Calculated properties

According to r²SCAN on HSE06 geometries, the vacancy-manganese pair (Vac$_{Ga}$–Mn$_{Ga}$) in wurtzite GaN (charge -2, spin 3/2, about Cs symmetry, nucleus: Ga with 4 N at 1.92 to 1.96 Å, 3.17 Å from the atom with the most spin, mean of 2 alike) (remark: may be spin-contaminated; the isotropic part lacks core polarization; in a test radical the isotropic part was over 25% off the all-electron value) has an isotropic hyperfine parameter a(⁶⁹Ga) of 55.7 MHz and an anisotropic part (A∥ − a$_{iso}$)/2 of the ⁶⁹Ga hyperfine interaction of 2.64 MHz. At the PBEsol on HSE06 geometries level, an iron-for-gallium substitution (Fe$_{Ga}$) in beta-Ga$_2$O$_3$ (charge -1, spin 2, on the Ga site with 6 O at a mean 2.00 Å, about Cs symmetry, nucleus: Ga with 4 O at 1.81 to 1.87 Å, 3.34 Å from the atom with the most spin, mean of 2 alike) (remark: the isotropic part lacks core polarization) shows an isotropic hyperfine parameter a(⁶⁹Ga) of 8.71 MHz and an anisotropic part (A∥ − a$_{iso}$)/2 of the ⁶⁹Ga hyperfine interaction of 0.73 MHz.